Relaxed structures from a DFT study of the ligand transfer F* + SiCl4 → Cl* + SiFCl3, which hands Cl to a top Sc atom (originally bonded to 6 F) on ScF3(100) at its sixfold site

They can include metastable forms and reference structures, such as a clean host or a free molecule. Learned potentials proposed many of the starting structures, and made any amorphous part.

A slab (Cl4F90Sc30Si), relaxed in r2SCAN+rVV10 with the first 35 atoms held:
125
Lattice="12.7155 0 0 0 12.7155 0 0 0 27.5" pbc="T T F"
F 8.837 1.39 6.002
F 1.21 3.934 6.002
F 6.298 6.477 6
F 11.379 9.02 6.001
F 3.749 11.561 6.002
Sc 8.912 1.263 7.825
Sc 1.282 3.806 7.824
Sc 6.368 6.349 7.822
Sc 11.455 8.892 7.823
Sc 3.825 11.435 7.824
F 10.866 0.598 7.906
F 0.639 1.844 7.917
F 3.237 3.141 7.907
F 5.725 4.387 7.915
F 8.323 5.684 7.906
F 10.812 6.931 7.918
F 0.694 8.227 7.902
F 3.183 9.474 7.919
F 5.78 10.771 7.904
F 8.268 12.017 7.918
F 4.487 0.663 8.087
F 6.963 1.904 8.101
F 9.573 3.205 8.089
F 12.049 4.447 8.099
F 1.943 5.748 8.091
F 4.419 6.989 8.096
F 7.029 8.292 8.088
F 9.506 9.533 8.1
F 12.117 10.835 8.087
F 1.877 12.076 8.102
Sc 0.005 0.001 8.293
Sc 5.091 2.544 8.293
Sc 10.177 5.087 8.293
Sc 2.548 7.63 8.292
Sc 7.634 10.173 8.293
F 8.993 1.139 9.97
F 1.344 3.677 9.971
F 6.433 6.24 9.969
F 11.528 8.768 9.971
F 3.905 11.322 9.997
F 12.617 0.155 10.206
F 4.995 2.676 10.205
F 10.107 5.233 10.208
F 2.472 7.778 10.206
F 7.533 10.318 10.206
Sc 8.91 1.263 11.921
F 6.985 1.878 11.945
Sc 1.283 3.803 11.922
Sc 6.367 6.347 11.922
Sc 11.45 8.891 11.923
F 9.527 9.502 11.945
F 1.893 12.049 11.941
F 4.443 0.639 12.025
F 9.529 3.185 11.979
F 12.075 4.42 11.99
F 1.894 5.726 11.956
F 4.443 6.962 11.994
F 6.977 8.272 11.999
F 12.06 10.815 11.986
Sc 3.819 11.432 11.963
F 10.813 0.653 12.249
F 0.666 1.899 12.215
F 3.188 3.192 12.216
F 5.758 4.44 12.178
F 8.276 5.739 12.204
F 10.843 6.983 12.217
F 0.64 8.283 12.217
F 3.213 9.517 12.224
F 8.302 12.071 12.2
Sc 5.099 2.532 12.267
Sc 10.183 5.075 12.269
Sc 2.547 7.614 12.267
Sc 7.639 10.163 12.263
F 5.731 10.823 12.264
Sc 0.011 12.704 12.262
F 8.758 1.448 13.974
F 1.213 3.986 13.985
F 6.293 6.472 13.986
F 11.347 9.059 13.99
F 3.656 11.599 14.016
F 5.19 2.462 14.221
F 10.236 4.933 14.224
F 2.569 7.429 14.217
F 7.802 10.016 14.209
F 0.137 12.552 14.211
F 10.786 0.626 15.901
Sc 8.909 1.27 15.879
Sc 1.283 3.816 15.896
Sc 6.363 6.349 15.9
Sc 11.435 8.899 15.902
F 5.712 10.781 15.902
F 3.174 9.534 15.974
Sc 3.815 11.426 15.956
F 0.697 1.925 16.078
F 3.154 3.183 16.108
F 5.755 4.477 16.144
F 8.231 5.694 16.103
F 10.827 7.013 16.07
F 0.581 8.243 16.143
F 8.322 12.101 16.114
F 4.455 0.582 16.209
F 7.057 1.863 16.299
F 9.553 3.097 16.316
F 12.139 4.399 16.284
F 1.902 5.651 16.332
F 4.506 6.956 16.259
F 7.011 8.19 16.27
Sc 7.631 10.161 16.332
F 12.084 10.739 16.286
Sc 12.714 12.709 16.333
Sc 5.101 2.523 16.366
Sc 10.184 5.066 16.368
Sc 2.549 7.617 16.354
F 9.596 9.496 16.361
F 1.951 12.037 16.393
F 12.385 0.243 18.122
F 7.406 10.319 18.147
F 5.021 2.618 18.196
F 10.136 5.235 18.19
F 2.564 7.797 18.18
Cl 4.37 10.998 18.629
Cl 1.195 10.513 19.428
Cl 2.518 0.872 19.459
Si 2.805 11.638 19.834
Cl 3.408 11.356 21.731

A slab (Cl4F90Sc30Si), relaxed in r2SCAN+rVV10 with the first 35 atoms held:
125
Lattice="12.7155 0 0 0 12.7155 0 0 0 27.5" pbc="T T F"
F 8.837 1.39 6.002
F 1.21 3.934 6.002
F 6.298 6.477 6
F 11.379 9.02 6.001
F 3.749 11.561 6.002
Sc 8.912 1.263 7.825
Sc 1.282 3.806 7.824
Sc 6.368 6.349 7.822
Sc 11.455 8.892 7.823
Sc 3.825 11.435 7.824
F 10.866 0.598 7.906
F 0.639 1.844 7.917
F 3.237 3.141 7.907
F 5.725 4.387 7.915
F 8.323 5.684 7.906
F 10.812 6.931 7.918
F 0.694 8.227 7.902
F 3.183 9.474 7.919
F 5.78 10.771 7.904
F 8.268 12.017 7.918
F 4.487 0.663 8.087
F 6.963 1.904 8.101
F 9.573 3.205 8.089
F 12.049 4.447 8.099
F 1.943 5.748 8.091
F 4.419 6.989 8.096
F 7.029 8.292 8.088
F 9.506 9.533 8.1
F 12.117 10.835 8.087
F 1.877 12.076 8.102
Sc 0.005 0.001 8.293
Sc 5.091 2.544 8.293
Sc 10.177 5.087 8.293
Sc 2.548 7.63 8.292
Sc 7.634 10.173 8.293
F 9.006 1.171 10.004
F 1.305 3.683 10.007
F 6.393 6.252 9.97
F 11.515 8.773 9.967
F 3.92 11.31 9.973
F 12.592 0.232 10.191
F 5.026 2.665 10.205
F 10.146 5.197 10.205
F 2.48 7.779 10.208
F 7.53 10.291 10.208
Sc 6.356 6.348 11.926
Sc 11.445 8.901 11.918
F 12.044 10.831 11.887
Sc 3.818 11.434 11.924
F 1.894 12.058 11.854
F 4.44 0.633 12.016
Sc 8.91 1.261 11.976
F 6.988 1.88 11.975
Sc 1.285 3.807 11.98
F 1.876 5.741 11.97
F 4.433 6.965 12.03
F 6.956 8.276 12.018
F 9.518 9.493 11.993
F 9.534 3.184 12.071
F 12.07 4.408 12.095
F 8.268 5.748 12.102
F 3.197 3.183 12.166
F 5.75 4.441 12.197
F 10.858 6.996 12.17
F 0.639 8.312 12.213
F 3.207 9.531 12.211
F 8.307 12.056 12.158
Sc 0.012 12.704 12.192
F 10.832 0.648 12.291
F 0.673 1.884 12.285
Sc 5.101 2.53 12.274
Sc 10.174 5.09 12.259
Sc 2.538 7.621 12.273
Sc 7.628 10.164 12.272
F 5.717 10.832 12.258
F 8.735 1.329 14.023
F 1.357 3.987 14.025
F 6.35 6.448 13.999
F 11.385 9.107 13.998
F 3.613 11.604 13.993
F 0.23 12.274 14.128
F 5.152 2.418 14.228
F 10.089 5.183 14.196
F 2.576 7.5 14.229
F 7.715 10.068 14.224
F 10.846 0.559 15.663
F 0.681 1.83 15.662
Sc 6.354 6.358 15.92
Sc 11.434 8.931 15.914
Sc 3.786 11.441 15.901
Sc 8.951 1.274 15.972
F 9.563 3.164 16.012
Sc 1.256 3.768 15.972
F 12.09 4.423 15.964
F 5.742 4.477 16.119
F 0.587 8.301 16.104
F 3.168 9.569 16.096
F 5.656 10.811 16.052
F 8.323 12.101 16.145
Sc 0.01 12.7 16.062
F 3.141 3.133 16.151
F 10.827 7.073 16.173
F 6.972 8.221 16.243
F 4.426 0.559 16.276
F 7.076 1.87 16.298
Sc 10.181 5.094 16.312
F 1.875 5.638 16.327
F 8.212 5.748 16.258
F 4.491 6.959 16.275
F 9.589 9.536 16.301
Sc 5.108 2.523 16.38
Sc 2.526 7.594 16.371
Sc 7.618 10.183 16.366
F 12.074 10.797 16.395
F 1.914 12.061 16.403
F 12.35 0.73 17.925
F 10.309 4.975 18.135
F 5.056 2.615 18.204
F 2.475 7.786 18.188
F 7.504 10.27 18.188
Cl 9.822 1.341 18.564
Cl 0.638 3.131 18.556
Si 11.844 1.734 19.297
Cl 12.567 0.307 20.561
Cl 11.15 3.11 20.672

A slab (Cl4F90Sc30Si), relaxed in r2SCAN+rVV10 with the first 35 atoms held:
125
Lattice="12.7155 0 0 0 12.7155 0 0 0 27.5" pbc="T T F"
F 8.837 1.39 6.002
F 1.21 3.934 6.002
F 6.298 6.477 6
F 11.379 9.02 6.001
F 3.749 11.561 6.002
Sc 8.912 1.263 7.825
Sc 1.282 3.806 7.824
Sc 6.368 6.349 7.822
Sc 11.455 8.892 7.823
Sc 3.825 11.435 7.824
F 10.866 0.598 7.906
F 0.639 1.844 7.917
F 3.237 3.141 7.907
F 5.725 4.387 7.915
F 8.323 5.684 7.906
F 10.812 6.931 7.918
F 0.694 8.227 7.902
F 3.183 9.474 7.919
F 5.78 10.771 7.904
F 8.268 12.017 7.918
F 4.487 0.663 8.087
F 6.963 1.904 8.101
F 9.573 3.205 8.089
F 12.049 4.447 8.099
F 1.943 5.748 8.091
F 4.419 6.989 8.096
F 7.029 8.292 8.088
F 9.506 9.533 8.1
F 12.117 10.835 8.087
F 1.877 12.076 8.102
Sc 0.005 0.001 8.293
Sc 5.091 2.544 8.293
Sc 10.177 5.087 8.293
Sc 2.548 7.63 8.292
Sc 7.634 10.173 8.293
F 9.008 1.138 9.974
F 1.354 3.675 9.99
F 6.437 6.237 9.972
F 11.517 8.764 9.972
F 3.898 11.313 9.969
F 12.618 0.168 10.206
F 4.977 2.698 10.202
F 10.09 5.229 10.208
F 2.472 7.786 10.205
F 7.551 10.308 10.209
Sc 8.906 1.263 11.925
F 6.987 1.881 11.889
Sc 6.371 6.345 11.925
Sc 11.453 8.89 11.924
F 12.065 10.813 11.947
Sc 3.82 11.432 11.921
F 1.896 12.054 11.948
F 4.444 0.637 11.983
F 9.533 3.179 12.004
Sc 1.284 3.804 11.955
F 12.071 4.421 11.96
F 1.914 5.726 11.961
F 4.452 6.974 11.98
F 6.989 8.268 12.007
F 9.529 9.508 11.989
F 0.664 1.892 12.243
F 5.751 4.441 12.195
F 8.275 5.731 12.213
F 10.839 6.986 12.215
F 0.643 8.276 12.217
F 3.206 9.529 12.209
F 5.725 10.819 12.22
F 8.296 12.071 12.201
F 10.808 0.648 12.264
Sc 5.103 2.528 12.255
F 3.191 3.179 12.264
Sc 10.188 5.074 12.27
Sc 2.554 7.614 12.263
Sc 7.636 10.163 12.271
Sc 0.004 12.702 12.254
F 8.713 1.438 13.987
F 1.15 4.038 13.991
F 6.285 6.485 13.992
F 11.374 9.072 13.989
F 3.713 11.603 13.982
F 5.322 2.358 14.194
F 10.244 4.956 14.226
F 2.631 7.48 14.215
F 7.7 10.06 14.228
F 0.093 12.456 14.201
F 3.211 3.165 15.749
F 0.683 1.873 15.848
F 10.769 0.61 15.917
Sc 8.886 1.279 15.894
Sc 1.312 3.779 15.92
Sc 6.379 6.351 15.905
Sc 11.452 8.908 15.901
Sc 3.801 11.438 15.892
F 3.213 9.551 16.04
F 5.791 4.463 16.109
F 8.252 5.716 16.114
F 10.854 7.023 16.103
F 0.607 8.258 16.071
F 5.676 10.803 16.103
F 8.292 12.113 16.129
Sc 12.709 0.003 16.286
F 4.449 0.565 16.257
Sc 5.081 2.531 16.306
F 9.549 3.104 16.295
F 12.151 4.382 16.282
F 1.935 5.648 16.297
F 4.523 6.941 16.316
F 7.002 8.2 16.275
F 9.595 9.505 16.291
F 12.085 10.754 16.313
F 1.941 12.032 16.31
F 7.047 1.871 16.397
Sc 10.215 5.067 16.371
Sc 2.558 7.605 16.35
Sc 7.633 10.165 16.373
F 1.687 3.337 18.043
F 4.7 2.73 18.099
F 10.139 5.21 18.196
F 2.478 7.85 18.166
F 7.551 10.276 18.197
Cl 12.511 0.408 18.567
Si 1.831 3.669 19.631
Cl 3.114 5.195 19.758
Cl 12.699 4.197 20.189
Cl 2.484 2.018 20.538

A slab (Cl4F90Sc30Si), relaxed in r2SCAN+rVV10 with the first 35 atoms held:
125
Lattice="12.7155 0 0 0 12.7155 0 0 0 27.5" pbc="T T F"
F 8.837 1.39 6.002
F 1.21 3.934 6.002
F 6.298 6.477 6
F 11.379 9.02 6.001
F 3.749 11.561 6.002
Sc 8.912 1.263 7.825
Sc 1.282 3.806 7.824
Sc 6.368 6.349 7.822
Sc 11.455 8.892 7.823
Sc 3.825 11.435 7.824
F 10.866 0.598 7.906
F 0.639 1.844 7.917
F 3.237 3.141 7.907
F 5.725 4.387 7.915
F 8.323 5.684 7.906
F 10.812 6.931 7.918
F 0.694 8.227 7.902
F 3.183 9.474 7.919
F 5.78 10.771 7.904
F 8.268 12.017 7.918
F 4.487 0.663 8.087
F 6.963 1.904 8.101
F 9.573 3.205 8.089
F 12.049 4.447 8.099
F 1.943 5.748 8.091
F 4.419 6.989 8.096
F 7.029 8.292 8.088
F 9.506 9.533 8.1
F 12.117 10.835 8.087
F 1.877 12.076 8.102
Sc 0.005 0.001 8.293
Sc 5.091 2.544 8.293
Sc 10.177 5.087 8.293
Sc 2.548 7.63 8.292
Sc 7.634 10.173 8.293
F 8.981 1.15 9.996
F 1.321 3.687 9.992
F 6.402 6.235 9.971
F 11.501 8.744 9.971
F 3.893 11.312 9.976
F 12.634 0.198 10.195
F 5.03 2.671 10.207
F 10.131 5.245 10.206
F 2.492 7.796 10.206
F 7.56 10.319 10.209
F 12.105 10.815 11.827
F 1.937 5.727 11.914
Sc 6.363 6.348 11.926
Sc 11.459 8.907 11.921
Sc 3.825 11.425 11.929
F 4.484 0.614 12.006
Sc 8.914 1.272 11.96
F 7.004 1.916 12.006
F 9.568 3.184 11.999
Sc 1.282 3.81 11.967
F 12.08 4.46 12.042
F 4.457 7.006 12.034
F 7.014 8.261 11.978
F 9.546 9.549 12.007
F 1.917 12.095 11.969
F 8.259 5.708 12.146
F 10.814 0.614 12.243
F 0.629 1.899 12.212
F 3.179 3.14 12.186
F 5.714 4.453 12.214
F 10.809 7.022 12.238
F 0.631 8.257 12.207
F 3.173 9.535 12.217
F 5.717 10.785 12.226
F 8.264 12.084 12.227
Sc 0.009 12.702 12.215
Sc 5.094 2.528 12.267
Sc 10.181 5.095 12.262
Sc 2.544 7.61 12.268
Sc 7.64 10.163 12.266
F 8.864 1.436 14.02
F 1.307 4.087 13.992
F 6.352 6.485 13.999
F 11.45 9.195 13.995
F 3.706 11.551 14.002
F 0.004 12.208 14.146
F 5.149 2.386 14.219
F 10.134 5.051 14.214
F 2.561 7.462 14.227
F 7.694 9.99 14.218
F 0.653 1.796 15.037
Sc 1.2 3.604 15.906
Sc 6.355 6.343 15.914
Sc 11.49 9.021 15.91
Sc 3.798 11.37 15.91
Sc 8.908 1.297 15.962
F 8.303 12.099 15.982
Sc 0.078 0.148 16.056
F 10.842 0.652 16.053
F 3.109 3.04 16.056
F 12.076 4.347 16.094
F 5.736 4.455 16.101
F 10.857 7.125 16.057
F 0.607 8.307 16.139
F 3.175 9.5 16.142
F 5.673 10.758 16.091
F 8.219 5.732 16.215
F 4.443 0.499 16.307
F 7.023 1.856 16.255
Sc 5.061 2.492 16.347
F 9.52 3.174 16.259
Sc 10.205 5.138 16.336
F 1.852 5.512 16.303
F 4.485 6.916 16.264
F 6.987 8.199 16.317
F 9.625 9.57 16.294
Sc 7.646 10.173 16.339
F 1.928 12.05 16.282
Sc 2.5 7.479 16.364
F 12.118 10.897 16.436
Cl 0.572 1.864 17.833
F 8.956 1.077 18.172
F 5.037 2.624 18.179
F 10.281 5.28 18.164
F 2.466 7.639 18.188
F 7.615 10.394 18.164
Cl 7.98 3.447 19.531
Si 8.345 1.488 19.624
Cl 6.716 0.373 19.89
Cl 9.797 1.049 20.933

A slab (ClF89Sc30), relaxed in r2SCAN+rVV10 with the first 35 atoms held:
120
Lattice="12.7155 0 0 0 12.7155 0 0 0 27.5" pbc="T T F"
F 8.837 1.39 6.002
F 1.21 3.934 6.002
F 6.298 6.477 6
F 11.379 9.02 6.001
F 3.749 11.561 6.002
Sc 8.912 1.263 7.825
Sc 1.282 3.806 7.824
Sc 6.368 6.349 7.822
Sc 11.455 8.892 7.823
Sc 3.825 11.435 7.824
F 10.866 0.598 7.906
F 0.639 1.844 7.917
F 3.237 3.141 7.907
F 5.725 4.387 7.915
F 8.323 5.684 7.906
F 10.812 6.931 7.918
F 0.694 8.227 7.902
F 3.183 9.474 7.919
F 5.78 10.771 7.904
F 8.268 12.017 7.918
F 4.487 0.663 8.087
F 6.963 1.904 8.101
F 9.573 3.205 8.089
F 12.049 4.447 8.099
F 1.943 5.748 8.091
F 4.419 6.989 8.096
F 7.029 8.292 8.088
F 9.506 9.533 8.1
F 12.117 10.835 8.087
F 1.877 12.076 8.102
Sc 0.005 0.001 8.293
Sc 5.091 2.544 8.293
Sc 10.177 5.087 8.293
Sc 2.548 7.63 8.292
Sc 7.634 10.173 8.293
F 8.987 1.148 9.979
F 1.326 3.686 9.992
F 6.412 6.245 9.973
F 11.502 8.744 9.974
F 3.889 11.316 9.978
F 12.635 0.192 10.197
F 5.027 2.667 10.207
F 10.126 5.245 10.207
F 2.484 7.797 10.205
F 7.556 10.312 10.21
F 12.099 10.817 11.833
Sc 8.915 1.273 11.932
F 1.934 5.728 11.914
Sc 6.363 6.349 11.929
Sc 11.458 8.906 11.926
Sc 3.825 11.424 11.931
F 4.479 0.616 12.008
F 7.007 1.912 11.991
F 9.559 3.184 11.993
Sc 1.283 3.81 11.968
F 12.077 4.453 12.031
F 4.456 7.003 12.017
F 7.012 8.265 12.011
F 9.544 9.545 12.002
F 1.912 12.089 11.985
F 10.812 0.626 12.231
F 0.635 1.896 12.209
F 3.182 3.143 12.2
F 5.721 4.45 12.202
F 8.262 5.715 12.159
F 0.632 8.261 12.214
F 3.178 9.532 12.211
F 5.721 10.791 12.226
F 8.271 12.09 12.205
Sc 0.007 12.703 12.219
Sc 5.096 2.528 12.269
Sc 10.182 5.094 12.265
F 10.812 7.019 12.251
Sc 2.544 7.609 12.268
Sc 7.642 10.168 12.271
F 8.862 1.422 14.007
F 1.293 4.088 13.99
F 6.324 6.47 13.999
F 11.44 9.201 13.999
F 3.71 11.544 14.002
F 5.191 2.375 14.217
F 10.141 5.008 14.216
F 2.572 7.46 14.224
F 7.729 10.066 14.227
F 12.671 12.229 14.154
F 0.603 1.81 15.036
Sc 8.904 1.312 15.922
Sc 1.203 3.605 15.908
Sc 6.354 6.337 15.915
Sc 11.489 9.023 15.915
Sc 3.8 11.369 15.911
F 3.115 3.035 16.011
F 10.854 7.125 16.043
Sc 0.073 0.157 16.071
F 10.82 0.667 16.144
F 12.076 4.344 16.112
F 5.738 4.448 16.091
F 0.607 8.309 16.126
F 3.178 9.501 16.143
F 5.682 10.765 16.067
F 8.327 12.129 16.127
F 8.223 5.725 16.18
F 1.922 12.055 16.248
F 4.446 0.498 16.297
F 7.044 1.854 16.288
F 9.519 3.155 16.314
Sc 10.207 5.143 16.344
F 1.856 5.51 16.299
F 4.488 6.917 16.276
F 6.996 8.2 16.265
F 9.626 9.577 16.309
Sc 5.061 2.49 16.353
Sc 2.501 7.48 16.366
Sc 7.643 10.169 16.362
F 12.115 10.903 16.434
Cl 0.632 1.86 17.83
F 5.006 2.639 18.174
F 10.261 5.3 18.165
F 2.451 7.644 18.185
F 7.548 10.303 18.184
